DFT-r2SCAN predicts that Cu3GaSe4 (I-42m) has a unscreened plasma energy of free electrons of 3.65 eV, a lowest plasmon of 1.91 eV, a width of clear window above plasmon of 0.41 eV, a sunlight absorbed by an opaque piece of 52 %, a daylight through a 10 nm film of 89 % and a width of hyperbolic range of 0.00 eV. DFT-r2SCAN gives Sc4IrZnGa2 (#166) a unscreened plasma energy of free electrons of 3.31 eV, a least unscreened plasma energy over polarisations of 3.20 eV, a lowest plasmon of 13.76 eV, a sunlight absorbed by an opaque piece of 46 %, a daylight through a 10 nm film of 26 % and a width of hyperbolic range of 0.00 eV. r²SCAN+rVV10 predicts that Y8RhGe3Te4 (#166) has a unscreened plasma energy of free electrons of 1.92 eV, a lowest plasmon of 14.95 eV, a sunlight absorbed by an opaque piece of 60 %, a daylight through a 10 nm film of 39 %, a width of hyperbolic range of 0.00 eV and a mean interband ε2 from 800 to 2500 nm of 12. DFT-r2SCAN gives HfAg4 (#87) a unscreened plasma energy of free electrons of 3.56 eV, a least unscreened plasma energy over polarisations of 3.26 eV, a lowest plasmon of 9.97 eV, a plasmonic quality −ε1/ε2 at 633 nm of 0.27, a sunlight absorbed by an opaque piece of 42 % and a daylight through a 10 nm film of 24 %. DFT-r2SCAN gives La7Zn3 (C2/m) a unscreened plasma energy of free electrons of 2.35 eV, a least unscreened plasma energy over polarisations of 1.98 eV, a lowest plasmon of 11.02 eV, a plasmonic quality −ε1/ε2 at 633 nm of 0.49, a sunlight absorbed by an opaque piece of 32 % and a daylight through a 10 nm film of 20 %. DFT-r2SCAN predicts that MgPd2Au6 (#136) has a unscreened plasma energy of free electrons of 5.90 eV, a least unscreened plasma energy over polarisations of 5.68 eV, a plasmonic quality −ε1/ε2 at 633 nm of 0.64, a sunlight absorbed by an opaque piece of 30 %, a daylight through a 10 nm film of 36 % and a width of hyperbolic range of 0.00 eV. DFT-r2SCAN predicts that WMo2Cr (#216) has a unscreened plasma energy of free electrons of 5.53 eV, a lowest plasmon of 11.09 eV, a sunlight absorbed by an opaque piece of 35 %, a daylight through a 10 nm film of 13 % and a mean interband ε2 from 800 to 2500 nm of 56. DFT-r2SCAN predicts that HfRuGa2 (#11) has a unscreened plasma energy of free electrons of 3.85 eV, a least unscreened plasma energy over polarisations of 2.70 eV, a lowest plasmon of 18.31 eV, a sunlight absorbed by an opaque piece of 45 %, a daylight through a 10 nm film of 23 % and a width of hyperbolic range of 0.00 eV. DFT-r2SCAN gives Ba2Zn3SnGe4 (#115) a unscreened plasma energy of free electrons of 4.96 eV, a least unscreened plasma energy over polarisations of 0.74 eV, a lowest plasmon of 12.10 eV, a sunlight absorbed by an opaque piece of 41 %, a daylight through a 10 nm film of 19 % and a width of hyperbolic range of 0.63 eV. DFT-r2SCAN gives Zn2In (#194) a unscreened plasma energy of free electrons of 7.58 eV, a least unscreened plasma energy over polarisations of 7.43 eV, a lowest plasmon of 11.55 eV, a plasmonic quality −ε1/ε2 at 633 nm of 1.9, a sunlight absorbed by an opaque piece of 12 % and a daylight through a 10 nm film of 12 %. DFT-r2SCAN predicts that Mg2PdAu2 (#12) has a unscreened plasma energy of free electrons of 6.34 eV, a least unscreened plasma energy over polarisations of 5.48 eV, a plasmonic quality −ε1/ε2 at 633 nm of 1.5, a sunlight absorbed by an opaque piece of 25 %, a daylight through a 10 nm film of 41 % and a width of hyperbolic range of 0.00 eV. DFT-r2SCAN predicts that BaAgAl2 (R-3m) has a unscreened plasma energy of free electrons of 4.26 eV, a least unscreened plasma energy over polarisations of 2.84 eV, a lowest plasmon of 10.15 eV, a sunlight absorbed by an opaque piece of 50 %, a daylight through a 10 nm film of 40 % and a width of hyperbolic range of 0.00 eV. DFT-r2SCAN predicts that CaAu6Sn (#2) has a unscreened plasma energy of free electrons of 5.43 eV, a least unscreened plasma energy over polarisations of 4.49 eV, a lowest plasmon of 10.67 eV, a plasmonic quality −ε1/ε2 at 633 nm of 1.1, a sunlight absorbed by an opaque piece of 28 % and a daylight through a 10 nm film of 30 %. DFT-r2SCAN predicts that Y2PtSe (#166) has a unscreened plasma energy of free electrons of 3.48 eV, a least unscreened plasma energy over polarisations of 3.43 eV, a lowest plasmon of 11.88 eV, a plasmonic quality −ε1/ε2 at 633 nm of 0.16, a sunlight absorbed by an opaque piece of 56 % and a daylight through a 10 nm film of 63 %. DFT-r2SCAN predicts that ScCoSn3 (#65) has a unscreened plasma energy of free electrons of 3.35 eV, a least unscreened plasma energy over polarisations of 2.03 eV, a lowest plasmon of 14.34 eV, a sunlight absorbed by an opaque piece of 48 %, a daylight through a 10 nm film of 21 % and a width of hyperbolic range of 0.00 eV. DFT-r2SCAN gives Y4PdIn3 (#123) a unscreened plasma energy of free electrons of 3.70 eV, a least unscreened plasma energy over polarisations of 2.83 eV, a lowest plasmon of 12.02 eV, a sunlight absorbed by an opaque piece of 43 %, a daylight through a 10 nm film of 24 % and a width of hyperbolic range of 0.00 eV.